Computed values

Task: estimate the the study of doping limits (r2SCAN, against HSE06's band edges) result for orthorhombic KGe3As3 (#62).
Answer: n-type Fermi-level limit below EC 0.50 eV and p-type doping limit relative to the valence band maximum 0.47 eV

Task: estimate the the study of doping limits (r2SCAN+rVV10, against HSE06's band edges) result for rhombohedral GaSiSe (#166).
Answer: n-type Fermi-level limit below EC -0.03 eV and p-type doping limit relative to the valence band maximum -0.74 eV

Q: What does the study of doping limits (r2SCAN+rVV10, against HSE06's band edges) give for orthorhombic Zn2HgTe2S (#36)?
A: The n-type Fermi-level limit below EC is 0.19 eV, the p-type doping limit relative to the valence band maximum is -0.24 eV and the higher of the two doping limits, each measured into the gap from its band edge is 0.19 eV.

Task: estimate the the study of doping limits (r2SCAN, against HSE06's band edges) result for orthorhombic Ga3YSrO7 (#35).
Answer: n-type Fermi-level limit below EC 1.39 eV

Q: What does the study of doping limits (r2SCAN+rVV10, against HSE06's band edges) give for monoclinic GaInAg2Te2Se2 (#5)?
A: The n-type Fermi-level limit below EC is 0.26 eV and the p-type doping limit relative to the valence band maximum is 0.10 eV.

Q: What does the study of doping limits (r2SCAN+rVV10, against HSE06's band edges) give for orthorhombic HgAg2SI2 (#36)?
A: The n-type Fermi-level limit below EC is 0.95 eV, the p-type doping limit relative to the valence band maximum is 0.46 eV and the lower of the n-type and p-type doping limits is 0.46 eV.

Task: estimate the the study of doping limits (r2SCAN, against HSE06's band edges) result for tetragonal AlInAg2Se4 (#82).
Answer: n-type Fermi-level limit below EC 0.21 eV and p-type doping limit relative to the valence band maximum 0.07 eV

Task: estimate the the study of doping limits (r2SCAN, against HSE06's band edges) result for CaZn7O8 (Cm).
Answer: n-type Fermi-level limit below EC -1.44 eV and p-type doping limit relative to the valence band maximum 0.55 eV

Task: estimate the the study of doping limits (r2SCAN, against HSE06's band edges) result for Rb2CaP2O6 (R-3m).
Answer: n-type Fermi-level limit below EC 1.81 eV

Task: estimate the the study of doping limits (r2SCAN, against HSE06's band edges) result for monoclinic Al2InP3 (#9).
Answer: n-type Fermi-level limit below EC -0.49 eV and p-type doping limit relative to the valence band maximum -0.10 eV

Task: estimate the the study of doping limits (r2SCAN, against HSE06's band edges) result for monoclinic SrAs3 (strontium triarsenide) (#12).
Answer: n-type Fermi-level limit below EC -0.38 eV and p-type doping limit relative to the valence band maximum -0.51 eV

Task: estimate the the study of doping limits (r2SCAN, against HSE06's band edges) result for orthorhombic KAgCO3 (potassium silver carbonate) (#73).
Answer: n-type Fermi-level limit below EC 1.43 eV and p-type doping limit relative to the valence band maximum -0.36 eV

Q: What does the study of doping limits (r2SCAN+rVV10, against HSE06's band edges) give for stannite ZnCu2SiTe4?
A: The n-type Fermi-level limit below EC is 0.70 eV and the p-type doping limit relative to the valence band maximum is -0.13 eV.

Q: What does the study of doping limits (r2SCAN, against HSE06's band edges) give for rhombohedral HgK4As2 (#166)?
A: The n-type Fermi-level limit below EC is -0.83 eV and the p-type doping limit relative to the valence band maximum is 0.36 eV.

Q: What does the study of doping limits (r2SCAN, against HSE06's band edges) give for tetragonal CdSiP2 (cadmium silicon phosphide) (#122)?
A: The n-type Fermi-level limit below EC is -0.09 eV, the p-type doping limit relative to the valence band maximum is -0.07 eV and the higher of the two doping limits, each measured into the gap from its band edge is -0.07 eV.

Task: estimate the the study of doping limits (r2SCAN+rVV10, against HSE06's band edges) result for orthorhombic In2Te2S (#44).
Answer: n-type Fermi-level limit below EC -0.083 eV